Calculated properties

Formula; Symmetry; Method; Result
Li2ScNpSe4; P2/m, monoclinic; r²SCAN shifted to the HSE06 gap; "refractive index at 589 nm (nearly perpendicular to the bc plane) 2.56; refractive index at 589 nm (at 7° from c) 3.11; refractive index at 589 nm (along b) 3.47"
BaLa2Mg9; R-3m; DFT-r2SCAN; "absorption of a small sphere in water (400 to 700 nm) 20 μm²/μm³; absorption of a small sphere in water (700 to 1350 nm) 5.3 μm²/μm³"